DFT results

Al7P6Sb (R3, No. 146) / TASK / computed largest energy gap near the Fermi level 2.274 eV / computed energy gap between occupied and unoccupied states 2.274 eV
tetragonal LaO4V (I41/amd, No. 141), point defect Ce_V, 1/6 substitution / r2SCAN meta-GGA (remark: doubtful: the cell isn't fully relaxed) / total spin magnetic moment of the cell 1 Bohr magnetons / highest spin magnetic moment among all atomic sites 0.201 Bohr magnetons
IrV8 (I4/mmm, No. 139), (100) slab, 13.3 Å slab / HSE06 hybrid DFT / near-Fermi-level density of states (DOS, window half-width ≈ 0.2 eV) 0.732 states/eV per atom
Cu3O4Y (Pm-3n, No. 223), point defect V_O⁰, 32-atom cell, μ_i = μ_i(pure element) / MACE-MPA-0 (machine-learned potential) / energy of formation 2.65 eV